According to SCAN+rVV10, monoclinic Ti4Sb4TeSe3 (C2) has a calculated E_gap of 0.00 eV.
At the LDA level, the (001) surface of Cu4ZrS4 (I-42m) (5.3 Å film) shows an electron affinity χ of 4.09 eV.
At the r2SCAN level, an orthorhombic HfPt3Pd4(010) slab (Immm) (film 6.0 angstroms in thickness) shows an average distance from each atom to its closest neighbor of 2.722 Å, a slab thickness d between the centres of the outermost atoms of 4.012 Å and a separation of the closest pair of atoms of 2.697 Å.
At the r2SCAN+SOC level, a trigonal Pd2Ag7(0001) slab (P-31m) (film 6.9 angstroms in thickness) (remark: doubtful) shows a density of states N(E) averaged over approximately EF ± 0.2 eV of 0.444 states/eV per atom.
At the r2SCAN level, Ba at the Sr position (BaSr) in monoclinic SrPtPd2As (C2/m) (1/6 substitution) shows a lattice parameter along the a axis of 8.478 Å, a lattice constant b of 8.479 Å, a lattice parameter c of 5.507 Å, a mean distance between the dopant and its 16 nearest neighbours of 3.391 Å and a change in cell volume per atom of 1.062 %.
According to PBEsol, monoclinic Li5AgO4 (C2/m) has a median optical transition energy E_med of 4.256 eV.
According to rev-vdW-DF2, rhombohedral Zr3NbSe8 (R-3m) has an atomic volume of 24.9 Å³/atom.
According to r2SCAN+rVV10, the (001) surface of PdNi2P (Cmcm) (9.7 Å film) has a density of states N(E) averaged over approximately EF ± 0.2 eV of 0.543 states/eV per atom.
According to PBEsol, Cr at the vanadium position (Cr_V) in alpha-copper(II) orthovanadate (1/4 substitution) has a density of states N(E) averaged over approximately EF ± 0.4 eV of 0.360 states/eV per atom, a spin polarization around the Fermi energy of -28.65 %, a net spin magnetisation per cell of 1.532 Bohr magnetons and a maximum local spin moment of 0.494 Bohr magnetons.
At the r2SCAN level, TiCu8 (I4/mmm) shows an atomic volume of 12.0 Å³/atom.
According to r2SCAN, a hexagonal LiSrP(11-20) slab (P63/mmc) (film 4.3 angstroms in thickness) has an electron affinity χ of 1.86 eV.
According to vdW-DF2, a tetragonal Ca4Mg(110) slab (P-421c) (film 19.9 angstroms in thickness) (remark: doubtful: it includes the strain energy of another functional's geometry) has a surface energy per unit area of 0.38 J/m².
According to r2SCAN+rVV10, a monoclinic TiV5(110) slab (C2/m) (film 10.9 angstroms in thickness) (remark: doubtful: it includes the strain energy of another functional's geometry) has a surface energy per unit area of 2.84 J/m².
According to r2SCAN+SOC, a rhombohedral SrIrRh2Ga4(10-10) slab (R-3m) (film 6.1 angstroms in thickness) has a work function φ of 3.86 eV.
At the PBEsol level, Te at the P position (TeP) (site 3 of 7) in rhombohedral Ga6Al2NP7 (R3m) (1/21 substitution) (remark: doubtful: it relaxed to a cell whose proportions differ from the given one's by over 8%) shows a substitution energy E_sub of 1.12 eV.
At the BEEF-vdW level, hexagonal LaScCu4 (P6/mmm) shows a density of states N(E) averaged over approximately EF ± 0.4 eV of 0.754 states/eV per atom.